First-principles data

## MoP2 (No. 36)
r²SCAN+D3(BJ)+SOC results
electronic density of states near the Fermi level (within about 0.4 eV): 0.161 states/eV per atom

## HfZr2N (No. 71), (010) surface plane, 4.4 Å thin film
DFT-PBEsol results
E_vac − EF: 3.35 eV

## Nb2Sn3S6Se4 (P1)
B3LYP results
calculated widest band gap in the vicinity of the Fermi level: 0.808 eV
calculated electronic gap between occupied and empty levels: 0.808 eV

## Sc2Te3 (No. 148)
optB86b-vdW results
calculated energy band gap: 0.29 eV